r2SCAN meta-GGA predicts that the Si adatom on Si-terminated MnP-type IrSi(011) (ideal cut, lowest-energy termination) (remark: not checked against measurements; the perfect crystal would probably distort at 0 K; the crystal distorts easily, so it may depend on the cell) has an attempt frequency ν<sub>0</sub> (Vineyard) across [100] of 1.3 THz and a magnitude of the imaginary phonon frequency at the diffusion saddle point, across [100] of 2.3 THz.
r2SCAN meta-GGA predicts that a surface Lu vacancy on Lu-terminated Al<sub>2</sub>Lu(100) (C15 structure) (ideal cut, lowest-energy termination) (remark: not checked against measurements; a lower path may exist; uses lower magnetic states in which it wasn't relaxed; this ideal face wouldn't be stable in equilibrium) has a Vineyard attempt frequency (along the slower of two perpendicular surface axes) of 12 THz and a magnitude of the saddle's imaginary frequency (along the slower of two perpendicular surface axes) of 0.9 THz.
r2SCAN meta-GGA gives the Mo adatom on Mo/Si-terminated A15 Mo3Si(100) (ideal cut, lowest-energy termination) (remark: not checked against measurements) a Vineyard attempt frequency (along the slower of two perpendicular surface axes) of 2.6 THz and a magnitude of the saddle's imaginary frequency (along the slower of two perpendicular surface axes) of 2.0 THz.
r2SCAN meta-GGA predicts that the Hf vacancy on Al-terminated D022 Al3Hf(112) (top atoms shifted to the lowest form found in the cut's own cell) (remark: not checked against measurements; may not be converged with the cell's size; an unusually large prefactor, for which the harmonic approximation is untested) has a Vineyard prefactor for hopping along [11-1] of 3600 THz.
r2SCAN meta-GGA predicts that an isolated surface vacancy on fcc-Al(311) (ideal cut) (remark: not checked against measurements) has an attempt frequency ν<sub>0</sub> (Vineyard) across [0-11] of 350 THz and a magnitude of the imaginary phonon frequency at the diffusion saddle point, across [0-11] of 3.0 THz.
r2SCAN meta-GGA predicts that Si(ads) on the Fe<sub>2</sub>P-type Pd<sub>2</sub>Si(11-21) surface (Pd/Si termination) (top atoms shifted to the lowest form found in the cut's own cell) (remark: not checked against measurements; the vibrations may not be converged with the k-points; the crystal distorts easily, so it may depend on the cell; may be far off, as the crystal is nearly unstable; the path runs obliquely to this direction) has a Vineyard prefactor for hopping along [11-2] of 9.8 THz.
r2SCAN meta-GGA predicts that the silicon vacancy on the Lu/Si-terminated (001) face of LuSi in the CrB structure (ideal cut) (remark: not checked against measurements; may include the magnetism of the slab's underside; uses lower magnetic states in which it wasn't relaxed; this ideal face wouldn't be stable in equilibrium) has an attempt frequency ν<sub>0</sub> (Vineyard) across [100] of 45 THz and a magnitude of the imaginary phonon frequency at the diffusion saddle point, across [100] of 3.2 THz.
r2SCAN meta-GGA gives the Ta vacancy on Si/Ta-terminated C40 TaSi2(11-20) (ideal cut, lowest-energy termination) (remark: not checked against measurements; a lower path may exist; a lower form of the defect may exist; may not be converged with the cell's size; this ideal face wouldn't be stable in equilibrium) an attempt frequency ν<sub>0</sub> (Vineyard) across [001] of 190 THz and a magnitude of the imaginary phonon frequency at the diffusion saddle point, across [001] of 1.6 THz.
r2SCAN meta-GGA gives the Ni adatom on Al-terminated D513 Ni2Al3(0001) (ideal cut, lowest-energy termination) (remark: not checked against measurements; this ideal face wouldn't be stable in equilibrium) a HTST prefactor of 16 THz and a TS imaginary frequency (magnitude) of 2.8 THz.
r2SCAN meta-GGA predicts that the Cu adatom on fcc Cu(311) (ideal cut) (remark: not checked against measurements) has an attempt frequency ν<sub>0</sub> (Vineyard) across [0-11] of 55 THz and a magnitude of the imaginary phonon frequency at the diffusion saddle point, across [0-11] of 2.0 THz.
r2SCAN meta-GGA gives the aluminum vacancy on the Al/Ru-terminated (112) face of Ru<sub>2</sub>Al<sub>3</sub> in the Os<sub>2</sub>Al<sub>3</sub> structure (ideal cut, lowest-energy termination) (remark: not checked against measurements; this ideal face wouldn't be stable in equilibrium; uses lower magnetic states in which it wasn't relaxed) a Vineyard prefactor for hopping along [-110] of 53 THz and a ν<sub>imag</sub> at the saddle point (magnitude), along [-110] of 2.7 THz.
r2SCAN meta-GGA gives an extra Si atom adsorbed on the terminating Si/Ta layer of CuAl<sub>2</sub>-type Ta<sub>2</sub>Si(101) (ideal cut, lowest-energy termination) (remark: not checked against measurements; this ideal face wouldn't be stable in equilibrium; the path runs obliquely to this direction) a Vineyard prefactor for hopping along [-1-11] of 84 THz and a ν<sub>imag</sub> at the saddle point (magnitude), along [-1-11] of 2.4 THz.